According to r2SCAN+rVV10, a top Hf atom (originally bonded to 6 F) carrying 3 dmae (the surface has 3 F fewer; dmae = 2-dimethylaminoethoxide) on HfF4(100) (1.52 nm² cell) (remark: a state may be metastable) has a Bader net atomic charge (NAC) of Hf of 2.80 e, a total Bader charge on the ligands of -1.61 e, a displacement of the Hf atom toward the vacuum of 0.11 Å, a shortest surface bond of the Hf atom of 2.11 Å and a remaining back-bond count of the Hf atom to the surface of 4.
According to r2SCAN+rVV10, a top Hf atom (originally bonded to 6 F) carrying 2 HCOO (the surface has 2 F fewer) on amorphous HfOF2 (1.39 nm² cell) (remark: a state may be metastable; one site of one small amorphous model) has a Bader net atomic charge (NAC) of Hf of 2.90 e, a total Bader charge on the ligands of -1.39 e, a displacement of the Hf atom toward the vacuum of -0.03 Å, a shortest surface bond of the Hf atom of 2.01 Å and a remaining back-bond count of the Hf atom to the surface of 4.